Calculations on In on Si's site near the interface of SiO2 on Si0.75Ge0.25(001) strained to Si (within Si0.75Ge0.25, 3.5 Å from interface no. 1) with HISS (remark: one site in one model; the same calculation in HSE06 missed its lab check) yield a 0/-1 trap level above the Si0.75Ge0.25 valence band edge of 0.01 eV.